Relaxed structures from a DFT study of interstitial O near the interface of amorphous Al2O3 on amorphous SiO2

They can include metastable forms and reference structures, such as a clean host or a free molecule. Learned potentials proposed many of the starting structures, and made any amorphous part.

A periodic cell (Al52O149Si35, charge -2), relaxed in r2SCAN:
236
Lattice="11 0 0 0 11 0 0 0 24.3453" pbc="T T T"
Al 2.546 2.898 0.109
Al 2.413 8.432 0.059
Al 5.353 1.005 0.187
O 2.858 6.338 0.169
Si 7.185 7.452 0.281
O 1.073 1.957 0.351
Si 8.939 5.176 0.448
O 4.229 8.673 0.365
O 4.085 2.162 0.574
Al 6.018 4.827 0.594
O 2.462 10.291 0.598
Al 0.961 0.214 0.756
Al 10.54 2.821 0.843
O 7.678 4.372 1.142
O 9.441 1.563 1.166
O 6.111 6.558 1.158
Al 9.882 7.769 1.299
O 8.135 8.324 1.304
O 5.204 0.134 1.739
O 2.612 3.775 1.657
O 9.598 6.038 1.693
O 1.861 8.004 1.692
Al 3.908 9.956 1.663
Al 2.393 6.32 1.91
O 5.454 4.123 2.069
Al 4.118 3.074 2.296
O 10.938 3.571 2.385
O 0.697 10.882 2.497
Al 8.522 1.309 2.58
O 10.539 8.572 2.648
O 7.555 10.854 2.827
Al 5.502 6.794 2.898
O 5.832 8.488 2.915
Al 1.302 9.177 2.947
Al 7.158 4.128 3.032
O 1.23 5.543 2.974
Al 7.455 9.109 2.951
O 7.089 2.287 3.088
Al 1.555 3.731 3.126
Al 10.326 5.142 3.084
O 3.76 6.45 3.067
O 3.101 9.819 3.205
Al 5.939 0.848 3.277
O 4.437 1.918 3.581
O 8.788 4.359 3.736
Al 0.338 0.909 3.883
O 9.657 1.482 3.938
O 6.399 5.616 3.889
O 1.603 2.112 3.955
O 3.078 4.002 4.104
O 8.404 8.401 4.212
O 10.217 6.289 4.398
Al 10.213 8.029 4.379
Al 3.19 5.692 4.63
O 1.017 8.55 4.567
Al 3.869 10.195 4.749
O 5.55 10.758 4.652
Al 3.214 2.318 4.933
Al 9.434 2.52 5.374
O 0.278 10.966 5.386
O 3.032 0.562 5.524
O 10.764 3.679 5.488
Al 9.225 5.23 5.487
O 4.494 5.619 5.745
O 3.529 8.722 5.677
Al 6.282 5.915 5.785
O 2.092 6.406 5.804
O 7.997 6.378 5.924
O 8.377 3.695 6.143
Al 1.806 8.223 6.114
Al 7.918 8.194 6.069
O 7.994 10.091 6.107
Al 6.489 0.004 6.209
O 6.09 7.687 6.227
O 9.995 8.507 6.157
Al 9.72 10.508 6.345
O 6.536 1.679 6.416
Al 1.624 0.262 6.526
O 3.417 3.034 6.587
O 9.559 1.319 6.653
Al 4.708 8.469 6.945
O 6.106 4.527 7.04
O 10.24 5.703 6.999
Al 7.101 3.1 7.164
Al 10.859 4.094 7.208
Al 4.366 4.501 7.219
O 5.546 9.983 7.23
O 1.783 9.739 7.3
O 1.237 1.548 7.65
Al 1.982 5.972 7.557
Al 10.269 7.365 7.62
O 1.488 4.31 7.731
O 1.117 7.496 7.731
O 8.464 8.19 8.04
O 10.071 10.502 8.101
Al 2.467 2.868 8.236
Al 10.489 1.333 8.288
O 3.581 5.835 8.27
O 10.04 3.109 8.446
O 3.974 8.712 8.574
O 4.192 3.529 8.887
O 8.092 5.356 8.905
O 7.228 2.949 8.972
Al 2.338 9.337 8.956
Al 5.699 9.606 8.994
Al 8.777 9.714 9.008
O 7.261 10.555 9.149
Al 8.177 6.976 9.415
O 10.127 7.128 9.37
Al 8.795 3.912 9.457
O 4.988 0.134 9.65
O 6.378 8.012 9.658
Al 5.756 3.652 9.767
O 1.829 2.763 9.921
O 2.357 10.845 9.932
O 10.772 0.979 10.12
Al 3.632 5.425 10.128
O 1.619 5.559 10.211
O 1.777 8.236 10.34
Al 6.602 0.744 10.397
O 5.508 5.264 10.402
Al 0.466 6.955 10.475
O 9.364 9.799 10.652
Al 1.51 1.239 10.759
O 8.243 1.216 10.925
O 9.768 4.157 10.936
O 4.002 6.969 11.007
Al 3.946 10.833 11.024
Si 9.568 0.324 11.105
O 5.787 2.417 11.081
Al 5.935 6.992 11.091
Al 1.388 4.005 11.243
O 7.967 6.854 11.187
Si 2.902 8.013 11.583
O 3.22 4.203 11.659
O 5.786 10.928 11.85
O 10.575 7.324 11.907
O 3.616 9.374 11.886
O 3.032 1.012 11.996
O 7.514 3.953 12.127
O 0.84 2.329 12.159
Si 9.086 4.251 12.408
Si 9.086 7.068 12.385
Si 6.342 2.965 12.546
O 10.136 0.494 12.623
O 0.855 4.91 12.68
O 6 7.727 12.722
O 2.111 7.345 12.809
Si 10.672 1.91 13.233
Si 3.629 4.032 13.244
O 9.099 5.649 13.199
O 5.237 3.87 13.309
Si 6.032 0.247 13.408
O 9.586 3.071 13.37
O 8.533 8.216 13.378
O 6.784 1.701 13.469
Si 3.182 1.108 13.621
Si 1.623 5.988 13.566
Si 6.974 8.404 13.794
O 3.038 2.682 13.959
O 4.593 0.502 14.106
O 3.028 5.279 14.086
O 6.788 10.015 14.088
O 2.09 0.2 14.393
O 0.036 1.647 14.79
O 0.686 6.452 14.794
O 6.809 7.739 15.27
Si 1.023 0.623 15.527
Si 10.985 6.541 16.212
O 0.272 10.358 16.164
O 9.817 5.441 16.479
O 10.32 7.999 16.476
O 1.789 1.366 16.727
Si 6.797 7.849 16.857
O 1.126 6.314 17.332
O 5.373 7.247 17.33
O 7.045 9.426 17.315
Si 10.671 9.355 17.268
O 7.796 6.762 17.529
O 8.12 1.213 17.597
O 1.644 3.76 17.683
Si 8.833 5.558 17.766
O 3.145 8.269 17.93
O 8.178 4.051 17.971
O 9.413 10.009 18.026
Si 1.828 2.218 18.069
Si 7.927 10.607 18.058
Si 1.814 5.24 18.294
Si 4.172 7.083 18.346
O 3.381 5.656 18.358
O 0.676 9.022 18.483
Si 7.996 2.548 18.585
O 3.265 2.009 18.799
O 9.706 6.109 19.031
Si 2.182 8.995 18.995
O 0.718 1.665 19.145
O 6.513 2.322 19.238
O 2.674 10.503 19.181
O 7.258 10.788 19.538
O 1.055 5.222 19.736
O 9.046 2.439 19.841
Si 3.316 0.795 19.872
O 4.688 7.288 19.881
O 4.818 0.466 20.234
Si 6.332 0.98 20.156
Si 10.626 5.748 20.32
O 2.321 8.164 20.38
Si 0.77 1.4 20.761
O 2.351 1.196 21.134
O 9.656 4.711 21.092
Si 3.646 7.556 21.101
Si 9.581 3.133 21.223
O 10.895 0.156 21.275
O 0.112 2.667 21.506
O 10.984 6.809 21.453
O 6.669 1.343 21.658
O 3.356 6.208 21.919
O 4.332 8.642 22.075
O 9.957 8.977 22.139
O 8.63 2.768 22.466
Si 10.11 10.518 22.563
Si 0.042 7.881 22.654
O 8.65 0.165 22.794
Si 7.726 1.483 22.859
O 1.559 8.371 22.921
O 2.556 4.034 23.185
Si 3.444 5.363 23.296
Si 5.092 9.163 23.377
O 5.146 10.738 23.383
O 6.522 8.403 23.531
O 4.988 4.947 23.594
O 8.084 6.282 23.905
O 10.905 10.552 23.945
O 10.541 7.414 24.113
O 6.872 1.747 24.191
O 10.034 4.197 24.216

A periodic cell (Al52O149Si35, charge -2), relaxed in r2SCAN:
236
Lattice="11 0 0 0 11 0 0 0 24.3453" pbc="T T T"
Al 5.367 1.006 0.142
Al 2.499 2.892 0.12
Al 2.393 8.46 0.067
O 2.86 6.346 0.22
O 1.027 1.952 0.333
Si 7.154 7.457 0.293
O 4.207 8.711 0.352
O 4.076 2.154 0.491
Si 8.91 5.186 0.458
Al 5.99 4.85 0.592
O 2.433 10.323 0.583
Al 0.912 0.213 0.756
Al 10.506 2.824 0.857
O 7.645 4.378 1.139
O 9.419 1.552 1.173
O 6.075 6.571 1.176
Al 9.86 7.779 1.302
O 8.111 8.337 1.301
Al 3.874 9.993 1.65
O 5.173 0.177 1.722
O 2.607 3.675 1.719
O 9.564 6.054 1.696
O 1.858 8.042 1.704
O 5.421 4.106 2.045
Al 2.378 6.364 1.958
Al 4.148 2.974 2.188
O 10.912 3.556 2.401
O 0.658 10.876 2.496
Al 8.498 1.307 2.589
O 10.527 8.566 2.657
O 7.519 10.856 2.824
O 1.183 5.542 2.921
Al 5.452 6.807 2.93
O 5.798 8.501 2.913
Al 7.428 9.108 2.95
Al 7.13 4.135 3.024
Al 1.281 9.184 2.974
O 7.063 2.29 3.087
Al 10.307 5.148 3.075
Al 1.529 3.723 3.166
O 3.712 6.46 3.15
O 3.076 9.857 3.195
Al 5.915 0.859 3.278
O 4.408 1.957 3.586
O 8.756 4.388 3.712
Al 0.306 0.9 3.886
O 6.35 5.601 3.883
O 9.625 1.477 3.95
O 1.576 2.084 3.969
O 8.378 8.367 4.187
O 2.905 4.045 4.277
O 10.219 6.281 4.412
Al 10.197 8.022 4.382
O 1.017 8.521 4.586
Al 3.836 10.217 4.741
O 5.517 10.785 4.657
Al 3.124 5.717 4.752
Al 3.182 2.347 4.959
Al 9.424 2.498 5.396
O 0.245 10.951 5.385
O 3.014 0.576 5.528
O 10.725 3.693 5.465
Al 9.202 5.219 5.472
O 3.505 8.762 5.68
O 4.486 5.577 5.788
Al 6.257 5.902 5.772
O 7.967 6.363 5.895
O 2.105 6.431 5.983
Al 7.854 8.199 6.035
O 7.988 10.118 6.011
O 8.345 3.684 6.107
O 6.033 7.682 6.133
O 9.973 8.534 6.139
Al 6.495 0.016 6.188
Al 1.78 8.196 6.171
Al 9.688 10.491 6.378
Al 1.599 0.245 6.503
O 6.518 1.678 6.472
O 9.552 1.311 6.683
O 3.501 2.972 6.659
Al 4.707 8.501 6.915
O 10.21 5.707 7.034
O 6.119 4.561 7.11
Al 7.102 3.116 7.163
Al 10.894 4.115 7.167
O 5.643 9.953 7.247
Al 4.362 4.512 7.265
O 1.776 9.741 7.308
O 1.232 1.53 7.631
O 1.537 4.283 7.63
Al 10.167 7.399 7.568
O 1.004 7.523 7.794
Al 1.878 5.986 7.89
O 8.279 8.143 7.892
O 10.069 10.486 8.135
Al 2.445 2.842 8.186
Al 10.496 1.32 8.298
O 10.108 3.122 8.423
O 3.571 5.822 8.373
O 3.988 8.745 8.547
O 8.285 5.423 8.946
Al 2.392 9.426 8.944
O 7.35 2.998 8.953
O 4.28 3.587 8.974
Al 5.784 9.547 8.99
Al 9.026 9.485 9.178
Al 7.907 7.028 9.303
O 9.988 7.75 9.329
Al 8.898 3.928 9.442
O 7.405 10.283 9.36
O 5.127 0.103 9.641
O 6.261 7.865 9.593
Al 5.888 3.607 9.77
O 1.808 2.849 9.863
O 1.199 5.674 9.89
O 2.442 10.95 9.884
O 10.836 1.035 10.134
Al 3.891 5.298 10.101
Al 0.354 7.209 10.337
O 1.813 8.303 10.298
Al 6.721 0.608 10.447
O 5.679 5.227 10.454
Al 1.57 1.337 10.754
O 9.544 9.86 10.817
O 8.308 1.24 10.915
O 9.878 4.131 10.945
O 4.011 6.887 11.001
Al 4.015 10.87 10.978
O 5.869 2.372 11.059
Al 1.181 4.163 11.052
O 7.926 6.969 11.13
Si 9.658 0.4 11.158
Al 5.944 6.981 11.154
O 3.144 4.315 11.518
Si 2.946 8.009 11.513
O 3.722 9.353 11.744
O 10.54 7.389 11.837
O 5.824 10.932 11.898
O 3.083 1.036 11.961
O 0.884 2.427 12.141
O 7.59 3.925 12.106
Si 9.055 7.154 12.323
Si 9.142 4.301 12.404
Si 6.378 2.973 12.511
O 0.842 5.05 12.549
O 10.175 0.632 12.686
O 2.122 7.447 12.77
O 5.985 7.747 12.76
O 5.216 3.913 13.145
Si 3.6 4.087 13.098
O 9.07 5.729 13.123
Si 10.756 2.033 13.263
O 9.682 3.205 13.435
O 8.512 8.275 13.357
Si 6.04 0.285 13.451
O 6.788 1.745 13.498
Si 1.627 6.069 13.481
Si 3.198 1.163 13.587
Si 6.967 8.437 13.825
O 3.047 2.747 13.865
O 3.028 5.33 13.963
O 4.592 0.561 14.119
O 6.765 10.043 14.151
O 2.093 0.248 14.332
O 0.709 6.471 14.747
O 0.136 1.777 14.82
O 6.83 7.747 15.29
Si 1.066 0.666 15.507
O 0.259 10.419 16.113
Si 0.024 6.551 16.177
O 9.836 5.472 16.444
O 10.392 8.021 16.448
O 1.895 1.327 16.716
Si 6.818 7.848 16.88
Si 10.706 9.394 17.227
O 1.157 6.272 17.293
O 7.05 9.427 17.338
O 5.41 7.216 17.362
O 7.841 6.777 17.538
O 8.148 1.213 17.573
O 1.618 3.711 17.696
Si 8.873 5.564 17.749
O 8.223 4.053 17.94
O 3.147 8.19 17.904
O 9.433 10.005 17.996
Si 1.858 2.172 18.066
Si 7.951 10.613 18.053
Si 1.827 5.202 18.273
O 3.405 5.588 18.323
Si 4.183 7.022 18.345
O 0.73 9.099 18.434
Si 8.031 2.553 18.557
O 3.281 2.013 18.833
O 9.747 6.093 19.022
Si 2.229 8.988 18.954
O 0.746 1.547 19.101
O 2.823 10.462 19.104
O 6.543 2.339 19.201
O 7.298 10.815 19.538
O 1.089 5.228 19.725
O 9.077 2.433 19.815
Si 3.361 0.762 19.863
O 4.654 7.232 19.892
Si 6.373 1.015 20.145
O 4.865 0.497 20.262
Si 10.654 5.728 20.32
O 2.312 8.184 20.361
Si 0.784 1.34 20.728
O 2.351 1.076 21.114
O 9.681 4.684 21.083
Si 3.615 7.55 21.105
Si 9.648 3.101 21.196
O 10.834 0.175 21.288
O 0.203 2.679 21.407
O 0.003 6.778 21.466
O 6.722 1.423 21.633
O 3.304 6.226 21.951
O 4.322 8.646 22.054
O 9.965 8.951 22.109
O 8.776 2.667 22.474
Si 10.073 10.486 22.564
Si 0.042 7.864 22.656
O 8.59 0.079 22.804
Si 7.762 1.462 22.855
O 1.556 8.364 22.924
O 2.507 4.062 23.231
Si 3.413 5.381 23.328
O 5.17 10.739 23.344
Si 5.079 9.166 23.358
O 6.496 8.39 23.527
O 4.962 4.958 23.59
O 8.051 6.287 23.913
O 10.867 10.526 23.946
O 10.528 7.422 24.118
O 6.888 1.754 24.17
O 10.005 4.205 24.233

A periodic cell (Al52O149Si35, charge -2), relaxed in r2SCAN:
236
Lattice="11 0 0 0 11 0 0 0 24.3453" pbc="T T T"
Al 2.381 8.461 0.031
Al 5.344 1.008 0.12
Al 2.443 2.896 0.133
O 2.875 6.343 0.209
O 0.977 1.946 0.309
Si 7.098 7.422 0.293
Si 8.865 5.16 0.402
O 4.183 8.738 0.36
O 4.004 2.105 0.455
Al 5.952 4.813 0.545
O 2.383 10.331 0.559
Al 0.852 0.214 0.735
Al 10.455 2.795 0.839
O 7.609 4.35 1.087
O 9.387 1.508 1.165
O 6 6.535 1.153
Al 9.83 7.76 1.258
O 8.07 8.285 1.304
O 9.528 6.034 1.624
O 1.817 8.031 1.642
Al 3.819 10.051 1.62
O 5.145 0.208 1.726
O 2.588 3.633 1.762
Al 2.34 6.357 1.941
O 5.403 3.991 1.958
Al 4.121 2.883 2.154
O 10.874 3.514 2.381
O 0.623 10.858 2.473
Al 8.505 1.24 2.604
O 10.468 8.565 2.612
O 7.5 10.803 2.829
O 1.122 5.523 2.851
Al 5.359 6.774 2.917
Al 1.246 9.181 2.873
Al 7.083 4.074 2.958
Al 10.274 5.128 2.981
O 5.837 8.43 2.969
Al 7.455 9.054 2.961
O 7.069 2.239 3.093
Al 1.466 3.684 3.193
O 3.61 6.473 3.195
O 3.069 9.881 3.179
Al 5.91 0.838 3.295
O 4.398 1.99 3.632
O 8.713 4.375 3.621
O 6.224 5.498 3.796
Al 0.344 0.838 3.918
O 1.634 1.996 3.888
O 9.644 1.373 3.959
O 10.157 6.254 4.303
O 8.427 8.39 4.253
O 2.668 4.096 4.435
Al 10.225 7.985 4.38
O 1.047 8.439 4.423
Al 3.816 10.235 4.75
O 5.523 10.8 4.703
Al 2.913 5.794 4.858
Al 3.135 2.368 4.994
Al 9.079 5.184 5.318
Al 9.48 2.402 5.405
O 10.855 3.483 5.376
O 0.321 10.87 5.434
O 3.006 0.573 5.596
Al 6.117 5.845 5.641
O 4.353 5.555 5.745
O 7.82 6.294 5.685
O 3.377 8.849 5.737
O 8.367 3.602 6.015
O 5.866 7.639 5.999
Al 7.649 8.104 5.952
Al 1.502 8.305 6.112
O 8.06 10.049 6.063
O 1.966 6.593 6.221
Al 6.56 10.972 6.232
O 10.393 8.43 6.265
Al 9.76 10.408 6.477
Al 1.635 0.174 6.606
O 9.615 1.256 6.706
O 6.595 1.599 6.684
O 3.538 2.948 6.688
O 10.157 5.596 6.734
O 6.108 4.533 6.948
Al 4.616 8.467 6.922
Al 10.983 4.11 7.008
Al 7.136 3.139 7.153
O 5.694 9.86 7.238
Al 4.37 4.529 7.25
O 1.649 9.604 7.458
O 1.583 4.282 7.645
O 8.162 7.897 7.63
O 1.293 1.497 7.696
Al 9.87 7.094 7.652
Al 1.961 5.936 8.136
Al 2.509 2.84 8.22
O 10.131 10.573 8.242
Al 10.544 1.401 8.324
O 10.162 3.197 8.35
O 3.747 5.95 8.268
O 0.57 6.993 8.448
O 4.011 8.813 8.594
O 8.799 5.753 8.856
O 7.406 3.327 8.955
O 4.321 3.655 8.973
Al 2.461 9.484 9.043
Al 5.794 9.587 8.992
Al 7.938 7.208 9.314
Al 9.02 4.119 9.367
O 9.656 8.104 9.366
Al 9.095 9.767 9.39
O 7.43 10.34 9.395
O 6.303 7.959 9.642
O 5.155 0.139 9.684
Al 5.889 3.678 9.845
O 1.978 2.786 9.921
O 1.997 5.452 9.996
O 2.487 10.982 9.956
Al 3.843 5.4 10.08
Al 0.209 7.537 10.114
O 10.873 1.172 10.205
O 1.814 8.351 10.331
Al 6.732 0.652 10.511
O 5.695 5.306 10.456
Al 1.63 1.339 10.828
O 8.313 1.338 10.912
O 9.777 4.175 10.948
O 4.057 6.953 11.04
O 9.623 10.048 11.013
O 5.933 2.434 11.131
O 7.911 6.907 11.134
Al 4.073 10.889 11.057
Al 1.636 4.104 11.175
Al 5.965 7.011 11.181
Si 9.698 0.608 11.264
Si 2.95 8.021 11.564
O 3.4 4.178 11.711
O 10.553 7.342 11.67
O 3.71 9.378 11.79
O 5.854 10.938 11.944
O 3.153 1.043 12.054
O 1.029 2.466 12.214
O 7.621 3.971 12.311
Si 9.088 7.156 12.268
Si 9.182 4.361 12.437
O 0.985 5.053 12.515
Si 6.445 2.97 12.628
O 10.181 0.838 12.787
O 2.169 7.461 12.844
O 6.031 7.768 12.789
O 9.16 5.799 13.145
Si 3.727 4.044 13.302
O 8.578 8.313 13.281
Si 10.882 2.183 13.351
O 5.332 3.856 13.404
Si 6.096 0.258 13.509
O 6.873 1.692 13.542
O 9.845 3.374 13.51
Si 1.703 6.051 13.514
Si 3.261 1.137 13.682
Si 7.052 8.429 13.829
O 3.13 2.705 14.045
O 3.085 5.318 14.076
O 4.655 0.512 14.196
O 6.842 10.023 14.187
O 2.129 0.219 14.388
O 0.718 6.427 14.739
O 0.265 1.875 14.896
O 6.959 7.718 15.289
Si 1.107 0.678 15.553
O 0.224 10.458 16.11
Si 0.023 6.541 16.16
O 9.821 5.477 16.428
O 10.408 8.025 16.408
O 1.952 1.267 16.787
Si 6.845 7.835 16.875
Si 10.704 9.393 17.205
O 1.146 6.266 17.289
O 5.41 7.226 17.316
O 7.051 9.417 17.334
O 8.161 1.194 17.569
O 7.831 6.759 17.579
O 1.663 3.703 17.67
Si 8.874 5.548 17.744
O 8.229 4.034 17.93
O 3.167 8.22 17.89
O 9.432 9.974 17.997
Si 1.891 2.176 18.095
Si 7.957 10.596 18.05
Si 1.84 5.198 18.254
O 3.411 5.61 18.301
Si 4.195 7.041 18.32
O 0.737 9.091 18.401
Si 8.034 2.534 18.549
O 3.301 2.027 18.886
Si 2.228 8.992 18.942
O 9.766 6.069 19.004
O 0.761 1.586 19.128
O 2.788 10.474 19.132
O 6.541 2.316 19.181
O 7.307 10.8 19.537
O 1.102 5.195 19.709
O 9.076 2.421 19.813
Si 3.361 0.757 19.894
O 4.662 7.24 19.874
Si 6.367 0.995 20.13
O 4.868 0.451 20.252
Si 10.668 5.706 20.3
O 2.308 8.166 20.336
Si 0.79 1.347 20.749
O 2.355 1.078 21.147
O 9.688 4.676 21.073
Si 3.61 7.535 21.084
Si 9.639 3.094 21.195
O 10.836 0.169 21.274
O 0.188 2.668 21.442
O 0.011 6.773 21.43
O 6.694 1.423 21.618
O 3.284 6.208 21.924
O 4.293 8.624 22.063
O 9.948 8.946 22.059
O 8.742 2.671 22.459
Si 10.051 10.476 22.532
Si 0.022 7.86 22.617
O 8.57 0.079 22.766
Si 7.737 1.459 22.834
O 1.533 8.36 22.898
O 2.454 4.071 23.248
Si 3.39 5.37 23.308
O 5.152 10.734 23.333
Si 5.058 9.162 23.356
O 4.936 4.922 23.536
O 6.467 8.382 23.533
O 7.986 6.264 23.88
O 10.825 10.501 23.926
O 6.863 1.752 24.15
O 10.483 7.412 24.065
O 9.968 4.174 24.203

A periodic cell (Al52O149Si35, charge -2), relaxed in r2SCAN:
236
Lattice="11 0 0 0 11 0 0 0 24.3453" pbc="T T T"
Al 2.31 8.621 0.082
Al 5.288 0.959 0.177
Al 2.451 2.89 0.195
Si 7.06 7.388 0.219
O 2.893 6.144 0.306
O 4.132 8.621 0.304
O 0.987 1.938 0.392
Si 8.827 5.128 0.43
O 4.035 2.15 0.555
Al 5.916 4.784 0.603
O 2.473 10.324 0.698
Al 0.946 0.209 0.824
Al 10.445 2.782 0.874
O 7.568 4.335 1.146
O 9.333 1.532 1.172
O 5.995 6.529 1.156
O 7.998 8.312 1.217
Al 9.77 7.757 1.254
O 9.475 6.029 1.649
O 1.797 7.996 1.664
O 5.113 0.176 1.788
O 2.544 3.632 1.832
Al 4.053 9.752 1.808
Al 2.296 6.306 1.953
O 5.343 4.107 2.102
Al 4.092 2.928 2.241
O 10.827 3.531 2.415
O 0.604 10.839 2.534
Al 8.426 1.287 2.588
O 10.437 8.551 2.611
O 5.545 8.583 2.688
Al 7.265 9.121 2.779
O 7.423 10.851 2.818
Al 5.301 6.803 2.875
Al 1.234 9.161 2.919
Al 7.043 4.144 3.027
Al 10.231 5.141 3.027
O 1.093 5.521 2.95
O 7 2.289 3.126
O 3.579 6.459 3.221
Al 5.842 0.878 3.337
Al 1.411 3.669 3.26
O 3.035 9.79 3.252
O 4.339 1.991 3.698
O 8.663 4.413 3.688
Al 0.256 0.84 3.948
O 9.555 1.389 3.947
O 1.565 1.984 3.948
O 6.283 5.7 3.87
O 8.16 8.312 4.003
O 10.085 6.29 4.337
Al 10.089 8.022 4.327
O 2.65 4.057 4.496
O 0.936 8.476 4.52
O 5.436 10.811 4.721
Al 3.751 10.256 4.793
Al 2.937 5.741 4.862
Al 3.06 2.316 5.068
O 10.755 3.46 5.35
Al 9.339 2.418 5.387
Al 9.065 5.229 5.394
O 0.143 10.869 5.438
O 2.861 0.5 5.66
Al 6.148 5.967 5.744
O 3.469 8.764 5.704
O 4.368 5.634 5.784
Al 7.809 8.233 5.781
O 8.297 3.668 6.04
O 7.899 6.413 5.965
Al 1.772 8.273 6.023
O 9.702 8.539 6.015
O 7.807 10.061 6.068
O 1.939 6.551 6.229
O 5.997 7.756 6.162
Al 6.371 0.042 6.305
Al 9.555 10.416 6.386
O 6.431 1.696 6.643
Al 1.42 0.11 6.654
O 9.316 1.25 6.682
O 3.517 2.93 6.757
O 10.214 5.541 6.787
Al 10.932 3.969 7.011
O 6.102 4.618 6.973
Al 4.636 8.493 6.994
Al 7.069 3.182 7.178
Al 4.373 4.52 7.314
O 5.444 10.018 7.341
O 1.573 9.446 7.398
O 1.102 1.544 7.534
O 1.521 4.243 7.623
Al 1.913 5.898 8.046
Al 9.853 6.719 7.999
Al 2.308 2.712 8.135
O 10.05 10.468 8.093
O 10.039 3.188 8.325
O 3.694 5.97 8.264
Al 10.042 1.339 8.416
O 8.816 8.058 8.587
O 3.924 8.733 8.633
O 0.496 6.874 8.681
O 8.68 5.652 8.909
O 7.331 3.351 8.954
O 4.446 3.78 9.054
Al 2.309 9.282 9.068
Al 5.682 9.585 9.09
O 7.333 10.22 9.203
Al 8.992 9.7 9.255
Al 8.951 3.968 9.463
Al 7.712 7.002 9.498
O 6.182 7.893 9.677
O 2.394 10.843 9.844
O 5.233 0.169 9.898
O 10.981 1.141 9.922
O 8.648 1.252 9.873
O 2.11 2.662 9.869
O 1.993 5.384 9.921
Al 5.939 3.68 9.982
Al 3.934 5.375 10.051
Al 7.016 0.612 10.356
O 5.799 5.354 10.508
Al 0.792 6.7 10.549
O 1.935 8.147 10.489
Al 1.489 1.25 10.885
O 9.544 10.012 10.852
Al 3.843 10.909 10.872
O 9.718 4.23 10.995
Si 9.934 0.56 11.104
Al 1.751 3.985 11.108
O 4.074 6.851 11.201
O 7.817 6.863 11.241
O 10.331 7.403 11.153
O 6.224 2.502 11.278
Al 5.926 7.015 11.344
O 3.468 4.162 11.66
Si 3.103 8.063 11.69
O 3.937 9.397 11.682
O 6.863 10.91 11.932
O 3.08 1.033 11.955
O 0.374 0.446 12.141
O 1.031 2.709 12.086
O 1.138 5.583 12.11
Si 9.132 7.195 12.187
O 9.357 1.571 12.283
Si 9.363 4.371 12.586
O 7.784 4.067 12.725
Si 6.596 3.036 12.817
O 6.042 7.841 12.892
Si 10.802 1.985 13.03
O 9.449 5.907 13.095
O 2.372 7.643 13.072
O 8.641 8.344 13.217
Si 3.793 3.996 13.254
Si 6.426 0.253 13.413
O 5.394 3.983 13.395
Si 1.779 6.173 13.491
Si 3.39 1.043 13.563
O 10.255 3.493 13.569
O 4.818 0.337 13.679
O 6.88 1.779 13.794
Si 7.149 8.473 13.874
O 3.309 2.611 13.963
O 2.995 5.205 13.997
O 6.948 10.034 14.336
O 2.391 0.192 14.492
O 0.068 1.397 14.548
O 0.712 6.371 14.675
O 7.103 7.668 15.292
Si 1.092 0.537 15.396
O 0.446 10.193 16.013
Si 0.01 6.466 16.11
O 9.829 5.388 16.41
O 10.344 7.922 16.376
O 1.595 1.363 16.688
Si 6.9 7.797 16.869
Si 10.751 9.285 17.137
O 1.167 6.244 17.217
O 5.432 7.248 17.293
O 7.116 9.369 17.331
O 8.165 1.183 17.559
O 7.83 6.689 17.596
O 1.669 3.722 17.691
Si 8.892 5.493 17.735
O 3.215 8.268 17.934
O 9.512 10.014 17.864
Si 1.792 2.163 18.033
O 8.234 3.994 17.951
Si 8.015 10.572 18.003
Si 1.861 5.219 18.231
O 3.43 5.634 18.249
Si 4.227 7.056 18.312
O 0.703 8.918 18.39
Si 8.044 2.496 18.564
O 3.264 1.88 18.67
O 9.801 6.037 18.973
Si 2.179 8.921 18.98
O 0.733 1.665 19.185
O 6.568 2.267 19.233
O 2.606 10.429 19.276
O 7.365 10.743 19.499
O 1.151 5.26 19.704
Si 3.342 0.742 19.819
O 9.092 2.384 19.822
O 4.678 7.184 19.882
O 4.86 0.383 20.102
Si 6.38 0.895 20.103
Si 10.694 5.716 20.283
O 2.28 8.032 20.335
Si 0.837 1.381 20.792
O 9.743 4.66 21.049
O 2.444 1.251 21.101
Si 3.61 7.473 21.082
Si 9.585 3.09 21.209
O 0.059 0.082 21.337
O 10.964 6.798 21.425
O 6.668 1.183 21.635
O 0.085 2.578 21.574
O 3.327 6.183 21.994
O 4.248 8.65 21.991
O 9.944 8.982 22.145
O 8.525 2.801 22.392
Si 10.998 7.848 22.643
Si 10.177 10.509 22.59
O 8.757 0.241 22.799
Si 7.706 1.466 22.827
O 1.517 8.322 22.949
O 2.48 3.981 23.236
Si 3.405 5.291 23.348
Si 4.991 9.117 23.317
O 5.09 10.685 23.392
O 6.403 8.316 23.455
O 4.958 4.839 23.56
O 7.961 6.213 23.872
O 10.932 10.477 24.004
O 6.814 1.69 24.149
O 10.442 7.375 24.081
O 9.929 4.142 24.23
